Calculated properties

We ran HSE06 on Fe_Si in 4H-carborundum (4H polytype, charge -2, spin 2, on the hexagonal site of Si, about Cs symmetry, nucleus: C with 3 Si at 1.81 to 1.82 Å and 1 Fe at 2.05 Å, 2.05 Å from the atom with the most spin) (remark: sensitive to the k-mesh) and found that its smallest-magnitude principal value of the ¹³C hyperfine tensor is 0.23 MHz, its middle principal component of the carbon-13 HFC tensor (ordered by magnitude) is -3.41 MHz, its largest-magnitude principal value of the ¹³C hyperfine tensor is -3.94 MHz and its core-polarization contribution to the ¹³C isotropic hyperfine coupling constant is -0.14 MHz.